At the r2SCAN level, Ga8Cu (I4/mmm) shows an ε2^inter(0.5 eV) of 324, an ε2^inter(0.75 eV) of 158, an ε2^inter(1 eV) of 100, an ε2^inter(1.25 eV) of 69, an ε2^inter(1.5 eV) of 46 and an ε2^inter(2 eV) of 18. At the r2SCAN level, AlZn2Pt8 (C2/m) shows an ε2^inter(3 eV) of 13 and an ε2^inter(5 eV) of 5.7. According to r2SCAN, ε-SnCu3 (Cmcm) has an ε2^inter(0.5 eV) of 67, an ε2^inter(0.75 eV) of 30, an ε2^inter(1 eV) of 13, an ε2^inter(1.25 eV) of 8.0, an ε2^inter(1.5 eV) of 7.9 and an ε2^inter(2 eV) of 17. According to r2SCAN, TaNi6Cu (P-6m2) has an ε2^inter(0.5 eV) of 123, an ε2^inter(0.75 eV) of 66, an ε2^inter(1 eV) of 53, an ε2^inter(1.25 eV) of 47, an ε2^inter(1.5 eV) of 33 and an ε2^inter(2 eV) of 27. At the r2SCAN level, Sc2Se (C2/m) shows an ε2^inter(3 eV) of 8.6 and an ε2^inter(5 eV) of 6.2. At the r2SCAN+rVV10 level, AmOI (P4/nmm) shows an ε2^inter(0.5 eV) of 5.2, an ε2^inter(0.75 eV) of 5.8, an ε2^inter(1 eV) of 2.7, an ε2^inter(1.25 eV) of 1.2, an ε2^inter(1.5 eV) of 0.57 and an ε2^inter(2 eV) of 0.80. At the r2SCAN level, Nb2BAs (P6_3/mmc) shows an ε2^inter(3 eV) of 17 and an ε2^inter(5 eV) of 15. According to r2SCAN+rVV10, ZnCuCa2 (R3m) has an ε2^inter(0.5 eV) of 70, an ε2^inter(0.75 eV) of 20, an ε2^inter(1 eV) of 11, an ε2^inter(1.25 eV) of 15, an ε2^inter(1.5 eV) of 11 and an ε2^inter(2 eV) of 4.6. According to r2SCAN, Ni4Sb3Se5 (R3) has an ε2^inter(3 eV) of 18 and an ε2^inter(5 eV) of 6.9. According to r2SCAN, PdCo9V2 (P4/mmm) has an ε2^inter(3 eV) of 22 and an ε2^inter(5 eV) of 5.9. At the r2SCAN level, Mo3Ba2As3 (P-6m2) shows an ε2^inter(3 eV) of 17 and an ε2^inter(5 eV) of 12. At the r2SCAN level, Sc2NiCu (Fm-3m) shows an ε2^inter(0.5 eV) of 49, an ε2^inter(0.75 eV) of 18, an ε2^inter(1 eV) of 10, an ε2^inter(1.25 eV) of 5.3, an ε2^inter(1.5 eV) of 4.5 and an ε2^inter(2 eV) of 7.2. According to r2SCAN, MnMoVTi (F-43m) has an ε2^inter(3 eV) of 25 and an ε2^inter(5 eV) of 12. According to r2SCAN, MgRh2Ga4 (P42/mnm) has an ε2^inter(0.5 eV) of 39, an ε2^inter(0.75 eV) of 31, an ε2^inter(1 eV) of 27, an ε2^inter(1.25 eV) of 18, an ε2^inter(1.5 eV) of 18 and an ε2^inter(2 eV) of 17. At the r2SCAN level, CaLi2Si (Pmmn) shows an ε2^inter(3 eV) of 12 and an ε2^inter(5 eV) of 4.2. According to r2SCAN, AlGa6Zr (Cmmm) has an ε2^inter(0.5 eV) of 94, an ε2^inter(0.75 eV) of 81, an ε2^inter(1 eV) of 74, an ε2^inter(1.25 eV) of 54, an ε2^inter(1.5 eV) of 49 and an ε2^inter(2 eV) of 37. At the r2SCAN level, RuZrSc2 (Imm2) shows an ε2^inter(0.5 eV) of 44, an ε2^inter(0.75 eV) of 49, an ε2^inter(1 eV) of 37, an ε2^inter(1.25 eV) of 24, an ε2^inter(1.5 eV) of 21 and an ε2^inter(2 eV) of 20. According to r2SCAN, SmNi2As2 (P4/nmm) has an ε2^inter(3 eV) of 12 and an ε2^inter(5 eV) of 8.5. According to r2SCAN, CuCo3Zr2 (P6_3/mmc) has an ε2^inter(0.5 eV) of 71, an ε2^inter(0.75 eV) of 49, an ε2^inter(1 eV) of 51, an ε2^inter(1.25 eV) of 48, an ε2^inter(1.5 eV) of 40 and an ε2^inter(2 eV) of 28. According to r2SCAN, MgCuZn (Imma) has an ε2^inter(0.5 eV) of 43, an ε2^inter(0.75 eV) of 49, an ε2^inter(1 eV) of 56, an ε2^inter(1.25 eV) of 54, an ε2^inter(1.5 eV) of 31 and an ε2^inter(2 eV) of 17. At the r2SCAN level, Pt2Ni12Si7 (P-6) shows an ε2^inter(3 eV) of 10 and an ε2^inter(5 eV) of 8.9. According to r2SCAN, IrRhHfY (F-43m) has an ε2^inter(0.5 eV) of 64, an ε2^inter(0.75 eV) of 34, an ε2^inter(1 eV) of 27, an ε2^inter(1.25 eV) of 17, an ε2^inter(1.5 eV) of 16 and an ε2^inter(2 eV) of 9.4. According to r2SCAN, Sn2Ga2Au7Ca (Cmmm) has an ε2^inter(0.5 eV) of 91, an ε2^inter(0.75 eV) of 83, an ε2^inter(1 eV) of 71, an ε2^inter(1.25 eV) of 48, an ε2^inter(1.5 eV) of 37 and an ε2^inter(2 eV) of 23. According to r2SCAN, In2TiZr3 (Cmmm) has an ε2^inter(0.5 eV) of 85, an ε2^inter(0.75 eV) of 46, an ε2^inter(1 eV) of 35, an ε2^inter(1.25 eV) of 36, an ε2^inter(1.5 eV) of 33 and an ε2^inter(2 eV) of 23. At the r2SCAN level, WYGe3 (P6_3/mmc) shows an ε2^inter(3 eV) of 26 and an ε2^inter(5 eV) of 10. At the r2SCAN+rVV10 level, SrRhBi2 (Immm) shows an ε2^inter(3 eV) of 9.3 and an ε2^inter(5 eV) of 8.0. According to r2SCAN, Sn3InPd (C2/m) has an ε2^inter(3 eV) of 13 and an ε2^inter(5 eV) of 4.5. At the r2SCAN level, AlGa3Ba2 (Fmmm) shows an ε2^inter(3 eV) of 12 and an ε2^inter(5 eV) of 7.8. At the r2SCAN level, Zn7Au4Ca3 (C2/m) shows an ε2^inter(0.5 eV) of 110, an ε2^inter(0.75 eV) of 63, an ε2^inter(1 eV) of 50, an ε2^inter(1.25 eV) of 33, an ε2^inter(1.5 eV) of 25 and an ε2^inter(2 eV) of 14. According to r2SCAN, AlGa4In3Sr2 (P-4m2) has an ε2^inter(3 eV) of 19 and an ε2^inter(5 eV) of 4.2. According to r2SCAN+rVV10, CaLa2YSe4 (P2/m) has an ε2^inter(0.5 eV) of 44, an ε2^inter(0.75 eV) of 8.8, an ε2^inter(1 eV) of 3.1, an ε2^inter(1.25 eV) of 1.9, an ε2^inter(1.5 eV) of 1.5 and an ε2^inter(2 eV) of 3.0. At the r2SCAN level, Pt2LaGe2 (P2_1/m) shows an ε2^inter(3 eV) of 8.2 and an ε2^inter(5 eV) of 8.6.